Calculated properties

## orthorhombic CuAuS in Cmme, #67
r²SCAN results
electronic permittivity: 6.94
lowest optical vibration at Γ: -33 cm⁻¹
highest vibration at Γ, with the longitudinal shift: 452 cm⁻¹

## cubic Ra2MgF6 in Fm-3m, #225
r²SCAN results
formation energy: -3.97 eV per atom